formula, system, method, ECN of C, average length of bonds to C [Å], ECN of O, average length of bonds to O [Å]
rock salt Al0.75Sc0.25N with C on 2.08% of the anion sites and O on 2.08% of the anion sites, "stress-free, one quasi-random Al36Sc12CN46O cell", r2SCAN+rVV10, 5.8, 2.088, 4.9, 2.098